First-principles data

Q: What does r2SCAN+rVV10 give for a shorted capacitor of polar (Pca21) ZrO2 (001) between Pt(110) electrodes (8 cation planes thick, fcc Pt strained to fit the film, abrupt single-domain model, polarization counted from cubic fluorite, polarized from bottom to top, with one O moved from the film's outermost layer into the electrode at the bottom interface, one per 80 Å², neutral cell, planes counted from the interface that the polarization points away from) (remark: not checked against measurements; the electrode is strained by up to 5.3%; an electrode reconstructed; the defect may be spread over several sites)?
A: The Bader charge averaged over the cations in cation plane 7 is 2.68 e and the Bader charge averaged over the cations in cation plane 8 is 2.51 e.

Q: What does r2SCAN+rVV10 give for a shorted capacitor of wurtzite Al0.67Sc0.33N (0001) between Mo(110) electrodes (8 cation planes thick, ordered alloy with zigzag chains of the rarer cation, bcc Mo strained to fit the film, abrupt single-domain model, with Ru in place of the metal of the electrode's first plane at its top interface, polarized away from the top interface, planes counted from the interface that the polarization points away from) (remark: not checked against measurements; an electrode reconstructed)?
A: The Bader charge averaged over the cations in cation plane 7 is 2.22 e and the Bader charge averaged over the cations in cation plane 8 is 2.04 e.

Q: What does r2SCAN+rVV10 give for a shorted capacitor of polar (Pca21) HfO2 (001) between Rh(110) electrodes (8 cation planes thick, fcc Rh strained to fit the film, abrupt single-domain model, polarization counted from cubic fluorite, polarized from bottom to top, with one O moved from the film's outermost layer into the electrode at the bottom interface, one per 79 Å², neutral cell, planes counted from the interface that the polarization points away from) (remark: not checked against measurements)?
A: The Bader charge averaged over the cations in cation plane 7 is 2.65 e and the Bader charge averaged over the cations in cation plane 8 is 2.43 e.

Q: What does r2SCAN+rVV10 give for a short-circuited TiN(111)/Al0.67Sc0.33N(0001)/TiN(111) capacitor with a wurtzite film and Ti-terminated electrodes (8 cation planes thick, ordered alloy with zigzag chains of the rarer cation, rock-salt TiN strained to fit the film, single domain, with Ga in place of all the outermost cations at its top interface, polarized toward the top interface, planes counted from the interface that the polarization points away from) (remark: not checked against measurements; the electrode is strained by up to 5.6%; an interface reacted)?
A: The Bader charge averaged over the cations in cation plane 7 is 2.15 e and the Bader charge averaged over the cations in cation plane 8 is 0.24 e.

Q: What does r2SCAN+rVV10 give for a short-circuited W(110)/Hf0.5Zr0.5O2(001)/W(110) capacitor with a polar Pca2_1 film (8 cation planes thick, ordered alloy, bcc W strained to fit the film, abrupt single-domain model, polarization counted from cubic fluorite, with Ti in place of the metal of the electrode's first plane at its top interface, polarized away from the top interface, planes counted from the interface that the polarization points away from) (remark: not checked against measurements)?
A: The Bader charge averaged over the cations in cation plane 7 is 2.66 e and the Bader charge averaged over the cations in cation plane 8 is 2.27 e.

Task: estimate the r2SCAN+rVV10 result for a short-circuited Cu(111)/Hf0.5Zr0.5O2(001)/Cu(111) capacitor with a polar Pca2_1 film (8 cation planes thick, ordered alloy, fcc Cu strained to fit the film, abrupt single-domain model, polarization counted from cubic fluorite, polarized from bottom to top, with one O moved from the film's outermost layer into the electrode at the top interface, one per 79 Å², neutral cell, planes counted from the interface that the polarization points away from) (remark: not checked against measurements).
Answer: Bader charge averaged over the cations in cation plane 7 2.66 e and Bader charge averaged over the cations in cation plane 8 2.43 e

Q: What does r2SCAN+rVV10 give for a ferroelectric Pca2_1 Hf0.5Zr0.5O2(001) film sandwiched between Ti-terminated TiN(111) electrodes under short-circuit conditions (8 cation planes thick, ordered alloy, rock-salt TiN strained to fit the film, abrupt single-domain model, polarization counted from cubic fluorite, with Y in place of all the outermost cations and 1/2 O removed for each outermost cation at its top interface, polarized away from the top interface, planes counted from the interface that the polarization points away from) (remark: not checked against measurements; the film became distorted at an interface)?
A: The Bader charge averaged over the cations in cation plane 7 is 2.54 e and the Bader charge averaged over the cations in cation plane 8 is 1.99 e.

Q: What does r2SCAN+rVV10 give for a short-circuited Cr(001)/PbZr0.5Ti0.5O3(001)/Cr(001) capacitor with a tetragonal P4mm film (17 cation planes thick, ending in (Zr,Ti)O2, ordered alloy, bcc Cr strained to fit the film, abrupt single-domain model, planes counted from the interface that the polarization points away from) (remark: not checked against measurements)?
A: The Bader charge averaged over the cations in cation plane 7 is 2.46 e, the Bader charge averaged over the cations in cation plane 8 is 1.40 e, the Bader charge averaged over the cations in cation plane 9 is 2.46 e, the Bader charge averaged over the cations in cation plane 10 is 1.40 e, the Bader charge averaged over the cations in cation plane 11 is 2.46 e and the Bader charge averaged over the cations in cation plane 12 is 1.40 e.